Simulation summary

r2SCAN+rVV10 predicts that KNa₂Bi (Pnma) has a density of 3.48 g/cm³, an energy above competing phases of 25 meV/atom and a cohesive energy of 1.94 eV/atom.